Relaxed structures from a DFT study of these cases:
- an O vacancy with added H near the interface of amorphous La2O3 on amorphous SiO2
- an O vacancy near the interface of amorphous La2O3 on amorphous SiO2

They can include metastable forms and reference structures, such as a clean host or a free molecule. Learned potentials proposed many of the starting structures, and made any amorphous part.

A periodic cell (La36O123Si35, charge +2), relaxed in HSE06:
194
Lattice="11 0 0 0 11 0 0 0 26.0342" pbc="T T T"
La 4.899 10.486 0.112
O 4.678 5.838 0.263
O 0.922 8.174 0.333
O 5.771 8.191 0.302
La 1.329 0.905 0.378
O 7.411 10.85 0.619
O 2.688 3.408 0.705
O 9.965 0.48 0.841
La 8.686 3.052 0.774
O 0.098 3.334 0.859
La 10.239 6.481 0.87
O 2.973 10.5 1.098
La 2.723 7.018 1.388
O 5.86 3.278 1.535
O 8.629 4.97 2.186
O 9.515 8.209 2.488
La 7.288 9.061 2.499
O 5.332 10.66 2.466
O 0.831 6.116 2.552
La 6.177 5.388 2.715
O 1.329 1.192 2.881
O 8.458 2.079 2.875
La 2.32 3.865 3.085
O 3.855 5.635 3.229
La 10.087 0.278 3.268
La 6.252 1.686 3.343
O 2.567 8.3 3.302
La 3.017 10.546 3.438
O 6.274 7.541 3.892
La 0.225 7.716 4.086
La 9.272 4.125 4.303
O 8.18 10.165 4.409
O 6.685 4.053 4.457
O 3.457 2.554 4.629
O 0.654 10.116 4.788
O 0.807 4.029 4.884
O 10.116 1.841 4.992
La 4.011 7.401 5.094
La 1.305 1.772 5.547
O 9.278 6.151 5.541
O 6.255 1.435 5.614
O 3.486 9.844 5.779
La 7.708 8.254 5.969
O 1.581 7.434 6.075
La 5.185 3.494 6.232
La 8.394 0.96 6.317
O 3.813 5.532 6.726
La 1.53 5.184 6.769
O 5.578 8.013 6.811
La 1.449 9.618 6.934
O 8.695 3.03 7.546
O 7.54 10.223 7.505
La 5.087 10.36 7.538
O 1.686 2.796 7.556
O 10.638 0.208 7.723
La 8.752 5.55 7.912
O 8.793 7.819 8.03
O 6.377 4.811 8.081
O 5.149 1.931 8.238
O 10.993 5.099 8.498
O 2.839 10.694 8.514
La 4.977 6.646 8.747
La 10.599 2.558 8.887
La 9.293 9.791 9.125
La 3.11 1.952 9.309
La 7.028 2.884 9.307
O 5.077 9.054 9.541
O 8.895 1.337 9.979
O 8.554 4.542 10.192
O 2.988 6.505 10.183
O 1.152 3.326 10.529
La 0.884 5.827 10.508
O 0.254 8.514 10.498
La 2.579 9.488 10.739
O 6.12 6.621 10.963
O 2.697 0.783 11.241
O 4.081 3.379 11.256
O 8.469 9.817 11.366
La 6.19 8.794 11.527
O 6.391 2.042 11.669
La 8.593 1.121 12.178
La 7.949 5.379 12.154
O 4.018 8.506 12.17
Si 5.292 3.062 12.255
La 1.917 2.553 12.46
La 4.162 6.25 12.507
O 10.562 6.216 12.614
La 10.196 8.736 12.62
O 5.864 4.423 12.854
O 10.963 1.463 12.986
O 1.85 5.08 12.966
O 1.415 9.625 13.037
O 8.748 3.349 13.25
O 8.262 7.562 13.376
O 4.513 2.236 13.573
Si 0.527 5.589 13.76
O 5.796 7.383 13.856
O 9.537 10.653 14.02
Si 4.686 0.838 14.244
Si 10.608 0.776 14.421
Si 1.986 10.089 14.434
O 3.406 10.995 14.374
O 10.781 4.403 14.582
Si 7.18 7.649 14.579
O 6.122 0.388 14.68
Si 9.44 3.461 14.693
O 0.94 6.758 14.85
O 0.958 0.151 15.135
O 9.933 2.014 15.274
O 3.502 6.298 15.338
O 2.446 8.84 15.34
O 7.278 9.13 15.289
O 8.329 4.107 15.7
Si 2.212 7.286 15.694
O 7.553 6.613 15.78
Si 6.768 10.465 15.955
O 5.706 4.788 16.108
Si 7.297 5.149 16.386
Si 4.271 5.406 16.516
O 7.88 0.334 16.713
O 3.193 4.253 16.907
O 5.479 10.281 16.897
O 2.086 7.266 17.309
O 0.989 2.921 17.706
O 4.495 6.409 17.766
O 7.594 5.122 17.986
Si 8.34 1.12 18.061
O 9.94 1.324 18.119
Si 2.421 3.531 18.138
O 7.598 2.55 18.192
Si 3.345 7.408 18.338
O 3.915 8.9 18.428
Si 5.186 9.868 18.442
O 3.404 2.329 18.578
Si 10.788 2.562 18.74
O 9.774 3.817 18.913
Si 8.154 3.91 18.898
O 6.527 9.155 19.04
O 4.83 0.209 19.263
O 2.043 4.547 19.347
O 7.901 0.311 19.373
Si 3.756 1.295 19.766
O 2.912 6.957 19.8
Si 7.604 9.883 20.025
O 0.412 2.185 20.192
O 2.432 0.514 20.258
O 9.037 9.164 20.275
O 7.633 4.035 20.423
Si 2.557 5.553 20.501
O 4.385 2.186 20.967
Si 1.1 0.996 21.055
O 3.897 4.857 21.067
O 0.02 10.812 21.139
O 0.378 8.23 21.21
Si 10.272 9.401 21.325
O 6.794 10.097 21.401
O 1.528 5.946 21.699
Si 4.399 3.545 21.833
Si 7.451 3.836 22.005
Si 1.377 7.486 22.247
O 2.912 8.068 22.283
O 5.872 3.833 22.391
O 1.628 1.521 22.494
O 8.034 2.411 22.538
O 8.102 5.064 22.815
O 9.591 9.393 22.781
Si 6.322 10.07 22.911
O 3.47 3.357 23.152
O 4.784 9.654 23.183
Si 3.879 8.347 23.526
O 6.412 0.539 23.584
Si 2.427 2.211 23.716
O 0.852 7.765 23.75
O 7.204 9.01 23.744
Si 7.556 1.666 23.904
O 4.859 7.142 23.96
Si 8.783 8.719 23.973
O 9.021 7.143 24.116
Si 8.3 5.694 24.287
O 8.805 0.898 24.608
O 1.295 3.005 24.597
O 3.329 1.379 24.768
O 0.945 10.328 24.765
O 3.031 8.681 24.88
O 6.951 2.692 24.969
Si 1.329 8.814 24.953
O 6.876 5.975 25.05
O 9.194 4.869 25.298
Si 5.569 6.877 25.419
O 9.188 9.357 25.399
La 4.832 3.558 25.609
O 1.328 5.509 25.872
Si 8.835 10.872 25.905
Si 1.302 3.932 25.987

A periodic cell (La36O124Si35), relaxed in r2SCAN:
195
Lattice="11 0 0 0 11 0 0 0 26.0342" pbc="T T T"
La 4.913 10.504 0.117
O 4.654 5.843 0.216
O 5.789 8.182 0.293
La 1.348 0.927 0.403
O 0.905 8.227 0.36
O 7.414 10.909 0.59
O 2.714 3.412 0.718
O 9.971 0.523 0.81
La 8.694 3.059 0.804
O 0.117 3.392 0.901
La 10.264 6.492 0.914
O 2.984 10.486 1.093
La 2.757 7.081 1.408
O 5.943 3.288 1.513
O 8.67 5.008 2.19
O 9.555 8.26 2.515
La 7.324 9.076 2.489
O 5.348 10.652 2.458
O 0.85 6.117 2.587
La 6.248 5.409 2.73
O 1.337 1.169 2.84
O 8.498 2.085 2.888
La 2.382 3.912 3.138
O 3.911 5.692 3.125
La 10.129 0.243 3.27
O 2.586 8.34 3.322
La 6.279 1.67 3.381
La 3.029 10.6 3.483
O 6.335 7.561 3.901
La 0.227 7.67 4.199
La 9.383 4.135 4.337
O 8.155 10.224 4.379
O 3.554 2.468 4.537
O 6.78 4.06 4.452
O 0.626 10.098 4.822
O 10.199 1.859 4.956
O 0.916 4.039 4.956
La 4.06 7.446 5.078
O 9.401 6.21 5.493
O 6.298 1.432 5.636
La 1.363 1.823 5.625
O 3.466 9.983 5.826
La 7.712 8.317 6.006
O 1.67 7.488 6.131
La 5.264 3.527 6.229
La 8.481 0.997 6.31
O 3.971 5.493 6.358
O 5.58 8.076 6.838
La 1.729 5.269 7.003
La 1.457 9.67 6.998
O 8.794 3.085 7.476
O 7.547 10.269 7.468
O 1.765 2.816 7.636
La 5.109 10.442 7.597
O 10.646 0.336 7.685
La 8.851 5.599 7.923
O 8.904 7.887 8.002
O 6.44 4.894 8.069
O 5.181 1.987 8.252
O 10.998 5.03 8.582
O 2.839 10.765 8.6
La 4.993 6.653 8.822
La 10.639 2.567 8.963
O 2.823 5.805 9.098
La 9.289 9.889 9.175
La 7.105 2.928 9.268
La 3.185 2.157 9.421
O 5.266 9.091 9.585
O 8.898 1.316 10.018
O 8.677 4.524 10.171
O 0.174 9.032 10.457
La 1.106 5.542 10.591
O 1.242 3.235 10.663
La 2.447 9.695 10.777
O 6.212 6.496 11.072
O 3.755 7.699 11.199
O 2.77 0.884 11.265
O 8.413 9.789 11.414
O 6.567 2.397 11.528
O 4.132 3.656 11.466
La 6.268 8.788 11.591
O 2.478 7.261 11.802
La 8.027 5.315 12.155
La 8.513 1.105 12.252
Si 5.375 3.094 12.371
La 10.244 8.743 12.639
La 2.095 2.409 12.745
O 10.615 6.189 12.654
La 4.279 6.007 12.789
O 10.976 1.471 13.016
O 1.439 9.713 13.056
O 5.96 4.379 13.167
O 1.826 4.856 13.212
O 8.786 3.307 13.29
O 8.168 7.596 13.344
O 4.683 1.982 13.354
Si 4.921 0.299 13.49
Si 0.509 5.546 13.858
O 5.663 7.636 13.867
O 9.583 10.614 14.053
O 3.442 0.076 14.278
Si 10.637 0.765 14.447
Si 2.097 10.191 14.434
Si 7.114 7.708 14.578
O 6.166 0.339 14.652
Si 9.403 3.429 14.764
O 10.644 4.497 14.757
O 0.943 6.778 14.882
O 1.002 0.192 15.169
O 9.943 1.989 15.323
O 2.494 8.873 15.311
O 3.51 6.326 15.39
O 7.319 9.075 15.437
O 7.422 6.501 15.638
O 8.218 3.984 15.746
Si 2.213 7.345 15.696
Si 6.708 10.488 15.908
O 5.606 4.733 16.186
Si 7.209 5.084 16.361
Si 4.206 5.409 16.592
O 7.827 0.319 16.753
O 5.451 10.225 16.907
O 3.072 4.311 16.961
O 2.07 7.333 17.317
O 0.934 2.905 17.739
O 4.45 6.414 17.842
O 7.552 5.141 17.963
Si 8.271 1.121 18.07
O 9.878 1.326 18.148
O 7.535 2.56 18.217
Si 2.349 3.538 18.183
Si 3.301 7.441 18.38
Si 5.174 9.88 18.445
O 3.89 8.918 18.529
O 3.377 2.376 18.625
Si 10.724 2.558 18.765
O 9.721 3.829 18.931
Si 8.097 3.929 18.889
O 6.502 9.162 19.089
O 4.824 0.235 19.271
O 7.863 0.346 19.423
O 1.948 4.534 19.41
Si 3.75 1.314 19.781
O 2.809 6.964 19.821
Si 7.58 9.906 20.049
O 0.356 2.188 20.221
O 2.417 0.538 20.274
O 9.018 9.182 20.292
O 7.569 4.082 20.416
Si 2.502 5.554 20.53
O 4.383 2.195 20.998
Si 1.081 1.012 21.072
O 3.875 4.873 21.053
O 0.339 8.219 21.239
O 0.02 10.808 21.165
Si 10.248 9.409 21.348
O 6.795 10.12 21.442
Si 4.379 3.57 21.843
O 1.502 5.939 21.759
Si 7.424 3.85 21.998
Si 1.347 7.489 22.282
O 2.882 8.08 22.298
O 5.848 3.872 22.417
O 1.606 1.552 22.508
O 8 2.403 22.488
O 8.115 5.053 22.815
O 9.56 9.419 22.803
Si 6.296 10.099 22.942
O 3.435 3.4 23.154
O 4.753 9.681 23.186
Si 3.864 8.36 23.533
O 6.376 0.574 23.608
Si 2.414 2.239 23.731
O 0.82 7.775 23.782
O 7.175 9.044 23.793
Si 7.561 1.679 23.883
O 4.875 7.167 23.933
Si 8.759 8.733 23.997
O 8.992 7.154 24.096
Si 8.308 5.687 24.29
O 8.813 0.876 24.545
O 1.289 3.027 24.625
O 0.95 10.353 24.74
O 3.338 1.394 24.755
O 7.002 2.735 24.94
O 3.02 8.671 24.894
O 6.87 5.952 25.038
Si 1.315 8.839 24.972
O 9.224 4.881 25.294
Si 5.569 6.875 25.401
O 9.184 9.36 25.424
La 4.862 3.568 25.615
O 1.368 5.542 25.875
Si 8.843 10.899 25.885
Si 1.327 3.964 26.019
